First-principles data

compound  symmetry  case  theory  remark  result
AuSnBi  F-43m, cubic  (110) facet, 7.2 Å film  HSE  doubtful: it includes the strain energy of another functional's geometry  surface energy per unit area 0.38 J/m2
LiMnSb  P4/nmm, tetragonal  -  HLE16  -  computed maximum gap around the Fermi energy 1.359 eV; computed energy separation between the highest filled and lowest empty states 1.359 eV
Mn5Rh  P-62m, hexagonal  (10-10) facet, 15.1 Å film  LDA  doubtful: it includes the strain energy of another functional's geometry  surface energy per unit area 3.78 J/m2
CoNiGe  Pmc21, orthorhombic  (110) facet, 10.0 Å film  HISS  -  DOS within ~0.2 eV of E_F 0.244 states/eV per atom; spin polarisation near the Fermi level 6.92 %; maximum local spin moment 1.795 Bohr magnetons
SrAg5Al7  Cm  neutral Al vacancy (next to 4 Ag, 9 Al and 1 Sr), 26-atom cell  HSE  -  DOS within ~0.4 eV of E_F 0.260 states/eV per atom
PdTa2Te6  C2/m, monoclinic  neutral Pd-on-Te antisite defect (Pd_Te) (site 3 of 3), 27-atom cell  optB88-vdW  -  DOS within ~0.4 eV of E_F 0.350 states/eV per atom
YAlCO  P63mc, hexagonal  (11-20) facet, 6.9 Å film  BEEF-vdW  -  E_vac − E_VBM 3.78 eV
V4AlS8  F-43m  O substituting for S (3-fold site), 3.12% O  PBEsol+DMFT  doubtful: the result may owe much to the strain of another method's geometry  maximum dynamically screened moment of a d shell in the paramagnetic state 1.364 Bohr magnetons; largest instantaneous d-shell magnetic moment 2.128 Bohr magnetons
La2Au4Ga3Sb  P-4m2, tetragonal  -  r2SCAN+D3(BJ)  -  DOS within ~0.4 eV of E_F 0.453 states/eV per atom
CaSO  Imm2, orthorhombic  -  HISS  -  cell volume per atom 18.2 Å^3/atom
Ti3Ir2Ge3  P-62m, hexagonal  neutral Ti-on-Ir antisite defect (Ti_Ir), 24-atom cell, from the pure elements  PET-OMat-S (machine-learned potential)  -  defect formation enthalpy ΔH_f 1.91 eV
ZrPtPdIn  F-43m  (110) surface, 4.6 Å film  GGA-PBEsol  -  DOS within ~0.2 eV of E_F 0.873 states/eV per atom